A neutral missing Ga atom (site 2 of 8) in Ga8P5As3 in P3m1, trigonal (48-atom cell, chemical potentials of the pure elements) was studied in r2SCAN (remark: doubtful), where its defect formation energy equals 4.71 eV.